{"formula": "Ge1 In1 Ir2 Mg4", "sg": "P6̄m2", "xc": "r²SCAN", "atomic volume [Å³ per atom]": 18.3}
{"formula": "B1 Mn2 O4", "sg": "P2₁/c", "xc": "HSE06", "computed direct gap Eg^dir [eV]": 2.51}
{"formula": "F6 Fr1 Ti1 V1", "sg": "Imma", "xc": "r2SCAN+U", "principal EFG component Vzz at the V site [×10²¹ V/m²]": -2.28, "V quadrupolar asymmetry parameter ηQ": 0.30, "magnitude of the V quadrupole coupling constant [MHz]": 2.86, "highest zero-field quadrupole resonance frequency of the V nuclei [MHz]": 0.607}
{"formula": "Ca3 Hg2", "sg": "P4/mbm", "xc": "r²SCAN", "bare intraband plasma frequency ħω_p [eV]": 4.10, "minimum principal-axis bare plasma energy ħω_p,min [eV]": 3.90, "lowest volume plasmon energy Ep [eV]": 4.03, "photon-energy span of the clear window above the plasmon [eV]": 0.00, "plasmonic quality factor −ε1/ε2 at 633 nm": 1.5, "percentage of solar radiation absorbed by an opaque slab [%]": 26}
{"formula": "Co1 Fr2 S2", "sg": "Ibam", "xc": "r2SCAN+rVV10", "average Bader charge of Fr [e]": 0.78, "average Bader charge of Co [e]": 0.85, "average Bader charge of S [e]": -1.20}
{"formula": "Cr5 O12", "sg": "Pbcn", "xc": "HSE06", "computed direct gap Eg^dir [eV]": 3.10}
{"formula": "Cs2 Se8 Sr1 U3", "sg": "R3m", "xc": "r2SCAN+rVV10", "electron effective mass [m_0]": 3.30}
{"formula": "PdAu2Zn6", "sg": "C2/m", "xc": "r²SCAN", "Pd 4d partial density of states at the Fermi level per eV per Pd atom": 0.099, "Au 5d partial density of states at the Fermi level per eV per Au atom": 0.040, "Zn 3d partial density of states at the Fermi level per eV per Zn atom": 0.004}
{"formula": "Al2 In1 Ir3", "sg": "P4/mmm", "xc": "r²SCAN", "R at λ = 450 nm [%]": 43, "R at λ = 550 nm [%]": 45, "R at λ = 633 nm [%]": 47, "R at λ = 650 nm [%]": 47}
{"formula": "Mn1 Sc4 Zn3", "sg": "P4/mmm", "xc": "r²SCAN", "shortest Sc–Zn bond length [Å]": 2.89, "shortest Sc–Mn bond length [Å]": 2.91}
{"formula": "Cl8 Ga2 Pb1 U1", "sg": "P2/m", "xc": "r2SCAN+rVV10", "average Bader charge of Pb [e]": 1.36, "average Bader charge of Ga [e]": 0.78, "average Bader charge of U [e]": 2.39, "average Bader charge of Cl [e]": -0.66}
{"formula": "Al2 Co1 Ir2 Ni1 Ti2", "sg": "P4̄m2", "xc": "r²SCAN", "remark": "metallic, and in good metals electrons carry most of the heat", "B/G": 2.44, "longitudinal wave velocity [km/s]": 5.68, "shear wave velocity [km/s]": 2.92, "average sound speed v_avg [km/s]": 3.27, "T_Debye [K]": 410, "lower limit of lattice thermal conductivity [W/m-K]": 1.1}
{"formula": "Cd1 Pt1", "sg": "P4/mmm", "xc": "r²SCAN", "atomic volume [Å³ per atom]": 17.0}
{"formula": "Cd1 Se1 Te1 Zn1", "sg": "P3m1", "xc": "r2SCAN+SOC", "spin splitting ΔEVB [meV]": 0.00, "CB spin splitting [meV]": 6, "conduction-band spin-splitting coefficient α [eV Å]": 0.52}
{"formula": "La2PdAu3Sn2", "sg": "P3m1", "xc": "r²SCAN", "remark": "metallic, and in good metals electrons carry most of the heat", "B/G": 3.69, "longitudinal wave velocity [km/s]": 3.35, "shear wave velocity [km/s]": 1.50, "average sound speed v_avg [km/s]": 1.69, "T_Debye [K]": 175, "lower limit of lattice thermal conductivity [W/m-K]": 0.43}
{"formula": "Ir1 P1 Y2", "sg": "Amm2", "xc": "r²SCAN", "DOS(EF) (with SOC) [per eV per atom]": 0.35, "cohesive energy with SOC [eV atom⁻¹]": 5.73}
{"formula": "HfGa2", "sg": "Imma", "xc": "r²SCAN", "bare intraband plasma frequency ħω_p [eV]": 3.14, "minimum principal-axis bare plasma energy ħω_p,min [eV]": 2.93, "lowest volume plasmon energy Ep [eV]": 15.51, "percentage of solar radiation absorbed by an opaque slab [%]": 43, "luminous transmittance T_lum for a 10 nm thin film [%]": 18, "hyperbolic spectral bandwidth Δ(ħω) [eV]": 0.00}
{"formula": "Cr1 Mn1 Rb2 S4", "sg": "Fddd", "xc": "r2SCAN+rVV10", "magnitude of the Mn quadrupole coupling constant [MHz]": 26.7, "highest zero-field quadrupole resonance frequency of the Mn nuclei [MHz]": 8.00, "principal EFG component Vzz at the Cr site [×10²¹ V/m²]": 0.78, "Cr quadrupolar asymmetry parameter ηQ": 0.86, "magnitude of the Cr quadrupole coupling constant [MHz]": 2.83, "highest zero-field quadrupole resonance frequency of the Cr nuclei [MHz]": 1.58}
{"formula": "NaLiUI6", "sg": "P-31c", "xc": "r2SCAN+U", "modulus of the U atomic spin moment with SO coupling [μB]": 1.98}
{"formula": "S2 Se3 Sr6 Te1", "sg": "C2/m", "xc": "r2SCAN+rVV10", "B/G": 1.52, "longitudinal wave velocity [km/s]": 4.48, "shear wave velocity [km/s]": 2.65, "average sound speed v_avg [km/s]": 2.94, "T_Debye [K]": 280, "lower limit of lattice thermal conductivity [W/m-K]": 0.56}
{"formula": "B4 Lu1 Rh4", "sg": "I4₁/acd", "xc": "r²SCAN", "interband imaginary permittivity ε″ at 3 eV": 14, "interband imaginary permittivity ε″ at 5 eV": 7.9}
{"formula": "Al3 C3 V2 W4", "sg": "C2/c", "xc": "r²SCAN", "product of resistivity and electron mean free path along the least favourable axis [×10⁻¹⁶ Ω m²]": 22.7}
{"formula": "I5 In1 Rb4", "sg": "I4", "xc": "r2SCAN+SOC", "r2SCAN-calculated gap including spin-orbit effects [eV]": 3.06}
{"formula": "Ba1 Cl8 In2 Th1", "sg": "Pmmm", "xc": "r2SCAN+rVV10", "magnitude of the In quadrupole coupling constant [MHz]": 53.0, "highest zero-field quadrupole resonance frequency of the In nuclei [MHz]": 8.80, "principal EFG component Vzz at the Th site [×10²¹ V/m²]": -15.5, "Th quadrupolar asymmetry parameter ηQ": 0.85, "magnitude of the Th quadrupole coupling constant [MHz]": 1165, "highest zero-field quadrupole resonance frequency of the Th nuclei [MHz]": 316}